At the r2SCAN+rVV10 level, a surface Ti atom (bonded to 8 Si, and to N of the adsorbate; 0.1 Å below the adsorbate-free surface's top heavy atom) beside reacted NO (split into N (on Si and Ti) and O (on Si and Ti)) on clean C54-TiSi2(001) (surface concentration Γ = 0.64 nm⁻²) (remark: the thin slab distorts; the surface is metastable, as it has a lower form; other products may be lower) shows a shortest Ti–Si bond of 2.49 Å, a longest Ti-Si bond distance of 2.82 Å and a surface–adsorbate Ti–N bond length of 2.46 Å.